Computed values

When ScYN2 [R-3m] is calculated with HSE06 hybrid DFT, the optical dielectric constant is 8.31, the refr. index is 2.88, the linear birefringence is 0.016, the below-gap reflectance is 0.235 and the electronic polarizability is 8.80 Å³ per formula unit. When GaAgP2S6 [C2] is calculated with r²SCAN and r²SCAN+rVV10, the optical dielectric constant is 6.57, the ionic permittivity is 5.90, the refr. index is 2.56, the linear birefringence is 0.630, the below-gap reflectance is 0.192 and the electronic polarizability is 31.9 Å³ per formula unit. We ran r²SCAN and r²SCAN+rVV10 on C12H10Cl2HgN2O4 [P-1] and found that its optical dielectric constant is 3.10, its ionic permittivity is 1.80, its refr. index is 1.76, its linear birefringence is 0.314, its below-gap reflectance is 0.076 and its electronic polarizability is 33.1 Å³ per formula unit. When V2InO6 [C2] is calculated with r²SCAN+U and HSE06 (remark: has imaginary modes), the optical dielectric constant is 5.97, the refr. index is 2.44, the linear birefringence is 0.477, the below-gap reflectance is 0.176, the electronic polarizability is 14.5 Å³ per formula unit and the highest LO frequency of the IR-active modes is 835 cm⁻¹. We ran r2SCAN meta-GGA on Ag2CdGeS4 [I-42m] and found that its optical dielectric constant is 6.54, its ionic permittivity is 3.07, its refr. index is 2.56, its linear birefringence is 0.066, its below-gap reflectance is 0.192 and its electronic polarizability is 28.5 Å³ per formula unit. We ran HSE06 hybrid DFT on glaserite-type V2YbK3O8 and found that its optical dielectric constant is 3.08, its refr. index is 1.75, its linear birefringence is 0.007, its below-gap reflectance is 0.075 and its electronic polarizability is 21.9 Å³ per formula unit. We ran HSE06 hybrid DFT on SnGaBaH [P3m1] and found that its optical dielectric constant is 14.5, its refr. index is 3.81, its linear birefringence is 0.926, its below-gap reflectance is 0.341 and its electronic polarizability is 19.0 Å³ per formula unit. When NiZnF5 [C2/c] is calculated with HSE06 hybrid DFT, the optical dielectric constant is 2.86, the refr. index is 1.69, the linear birefringence is 0.212, the below-gap reflectance is 0.066 and the electronic polarizability is 7.43 Å³ per formula unit. When Mg2ZnO3 [P-3m1] is calculated with HSE06 hybrid DFT, the optical dielectric constant is 3.37, the refr. index is 1.84, the linear birefringence is 0.015, the below-gap reflectance is 0.087 and the electronic polarizability is 5.96 Å³ per formula unit. We ran r2SCAN meta-GGA on NbInF6 [R-3] and found that its optical dielectric constant is 2.61, its refr. index is 1.62, its linear birefringence is 0.065, its below-gap reflectance is 0.055, its electronic polarizability is 12.6 Å³ per formula unit and its highest LO frequency of the IR-active modes is 694 cm⁻¹. We ran r²SCAN+U+rVV10 and HSE06 on MnFeS2 [P-4m2] and found that its optical dielectric constant is 6.45, its ionic permittivity is 3.74, its refr. index is 2.54, its linear birefringence is 0.343, its below-gap reflectance is 0.189 and its electronic polarizability is 12.0 Å³ per formula unit. When Cr4CoMgO8 [I-4m2] is calculated with HSE06 hybrid DFT, the optical dielectric constant is 4.32, the refr. index is 2.08, the linear birefringence is 0.003, the below-gap reflectance is 0.123 and the electronic polarizability is 18.2 Å³ per formula unit. We ran r2SCAN meta-GGA on AlNdO3 perovskite [R-3c] and found that its optical dielectric constant is 4.24, its ionic permittivity is 19.2, its refr. index is 2.06, its linear birefringence is 0.028, its below-gap reflectance is 0.120 and its electronic polarizability is 6.58 Å³ per formula unit. We ran HSE06 hybrid DFT on GSO (Gd2SiO5) and found that its optical dielectric constant is 3.47, its refr. index is 1.86, its linear birefringence is 0.041, its below-gap reflectance is 0.091 and its electronic polarizability is 11.2 Å³ per formula unit. Experimentally, Gd2SiO5 (P21/c) has a refractive index of 1.85 (emission peak 430 nm). When CaSO4·2H2O [C2/c] is calculated with HSE06 hybrid DFT, the optical dielectric constant is 2.35, the refr. index is 1.53, the linear birefringence is 0.015, the below-gap reflectance is 0.044 and the electronic polarizability is 8.85 Å³ per formula unit. In the lab, CaSO4·2H2O (C2/c) shows a refractive index of 1.52 (gypsum, at 589 nm) and a size of the birefringence of 0.00873 (gypsum, at 850 nm, 290 K, gamma minus alpha). We ran r²SCAN and HSE06 on Fe2Pr2O3S2 [I4/mmm] and found that its optical dielectric constant is 5.58, its ionic permittivity is 18.5, its refr. index is 2.36, its linear birefringence is 0.150, its below-gap reflectance is 0.164 and its electronic polarizability is 20.8 Å³ per formula unit. When Na2PtO6H6 [P-3] is calculated with HSE06 hybrid DFT, the optical dielectric constant is 2.89, the refr. index is 1.70, the linear birefringence is 0.134, the below-gap reflectance is 0.067 and the electronic polarizability is 12.1 Å³ per formula unit. We ran HSE06 hybrid DFT on KSn4(PO4)3 [R3c] and found that its optical dielectric constant is 3.19, its refr. index is 1.79, its linear birefringence is 0.011, its below-gap reflectance is 0.080 and its electronic polarizability is 34.6 Å³ per formula unit. We ran HSE06 hybrid DFT on Y2Se3O9 [P-1] and found that its optical dielectric constant is 3.17, its refr. index is 1.78, its linear birefringence is 0.130, its below-gap reflectance is 0.079 and its electronic polarizability is 21.5 Å³ per formula unit. We ran HSE06 hybrid DFT on BaCu4VO17P4 [P42_12] and found that its optical dielectric constant is 3.16, its refr. index is 1.78, its linear birefringence is 0.008, its below-gap reflectance is 0.079 and its electronic polarizability is 32.9 Å³ per formula unit. We ran HSE06 hybrid DFT on Ag2BaGeSe2S2 [C2] and found that its optical dielectric constant is 6.13, its refr. index is 2.48, its linear birefringence is 0.207, its below-gap reflectance is 0.180 and its electronic polarizability is 29.9 Å³ per formula unit. When DyVO4 [I41/a] is calculated with r2SCAN meta-GGA, the optical dielectric constant is 4.64, the ionic permittivity is 10.7, the refr. index is 2.15, the linear birefringence is 0.098, the below-gap reflectance is 0.134 and the electronic polarizability is 9.22 Å³ per formula unit. We ran r2SCAN meta-GGA on RbBe2B2O4(BO3) [Pmn21] and found that its optical dielectric constant is 2.42, its ionic permittivity is 2.93, its refr. index is 1.56, its linear birefringence is 0.065, its below-gap reflectance is 0.047 and its electronic polarizability is 11.5 Å³ per formula unit. When MnMg2F6 [P-31m] is calculated with HSE06 hybrid DFT, the optical dielectric constant is 2.05, the refr. index is 1.43, the linear birefringence is 0.008, the below-gap reflectance is 0.031 and the electronic polarizability is 6.38 Å³ per formula unit. We ran r2SCAN meta-GGA on CdSiAsP [I2_12_12_1] and found that its optical dielectric constant is 10.4, its ionic permittivity is 2.53, its refr. index is 3.23, its linear birefringence is 0.034, its below-gap reflectance is 0.278 and its electronic polarizability is 16.3 Å³ per formula unit. We ran HSE06 hybrid DFT on ullmannite-type IrBiS and found that its optical dielectric constant is 17.0, its refr. index is 4.13, its linear birefringence is 0.000, its below-gap reflectance is 0.372 and its electronic polarizability is 11.9 Å³ per formula unit. When AlK3O3 [C2/m] is calculated with HSE06 hybrid DFT, the optical dielectric constant is 2.51, the refr. index is 1.58, the linear birefringence is 0.019, the below-gap reflectance is 0.051 and the electronic polarizability is 9.60 Å³ per formula unit. We ran r²SCAN and HSE06 on BaCuSe2O6 [P2_1/c] and found that its optical dielectric constant is 3.27, its ionic permittivity is 5.11, its refr. index is 1.81, its linear birefringence is 0.045, its below-gap reflectance is 0.083 and its electronic polarizability is 16.1 Å³ per formula unit. We ran r2SCAN meta-GGA on AlZnAsS [R3m] and found that its optical dielectric constant is 6.76, its ionic permittivity is 3.02, its refr. index is 2.60, its linear birefringence is 0.013, its below-gap reflectance is 0.197 and its electronic polarizability is 13.4 Å³ per formula unit. When ZnSeO3 [Pnma] is calculated with HSE06 hybrid DFT, the optical dielectric constant is 3.93, the refr. index is 1.98, the linear birefringence is 0.141, the below-gap reflectance is 0.109 and the electronic polarizability is 6.76 Å³ per formula unit. We ran r2SCAN meta-GGA on Ca2ZnP2 [Cmc21] and found that its optical dielectric constant is 8.39, its ionic permittivity is 7.52, its refr. index is 2.90, its linear birefringence is 0.056, its below-gap reflectance is 0.237 and its electronic polarizability is 18.7 Å³ per formula unit. We ran HSE06 hybrid DFT on ScBiTeO6 [P-31c] and found that its optical dielectric constant is 4.45, its refr. index is 2.11, its linear birefringence is 0.047, its below-gap reflectance is 0.127 and its electronic polarizability is 15.5 Å³ per formula unit.